NbTa₃O₁₀ (Pm, #6) / LDA / hole effective mass (harmonic mean over directions): 1.986 m0